compound & symmetry & system & theory & remark & result \\
\hline
Al2SbAs & P-4m2 & interstitial Mg, an ordered alloy & HSE06 & a lower state may be missing; a further charge may be stable; this method missed its lab check & highest stable charge 2 e; lowest stable charge 0.00 e \\
amorphous mixed oxide of indium, gallium and zinc in the atomic proportions 4:2:3 & - & O atom (neighbours In at 2.05 Å (which has 5 O), In at 2.10 Å (5 O), In at 2.11 Å (6 O)), defect-free, quenched sample 2, 1 eV broadening, energy scale calibrated to ZnO's measured peak & r²SCAN with half a core hole & not checked against measurements; a learned potential made the glass & peak cross-section of the O K-edge absorption (1st of 3 peaks) 1.00 Mb; peak cross-section of the O K-edge absorption (2nd of 3 peaks) 0.88 Mb; peak cross-section of the O K-edge absorption (3rd of 3 peaks) 0.61 Mb \\
IGZO & R3m & iridium substitutional on indium (Ir$_\text{In}$) & DD-RSH-CAM & the carriers may be the host's own; a charge may not be stable; a further charge may be stable & highest stable charge 4 e \\
Y5Ge4 & Cmce & r2SCAN structure, axes b < c < a & r²SCAN + SOC & - & ballistic conductance per area (across the (111) plane) 0.249 ×10¹⁵ S/m² \\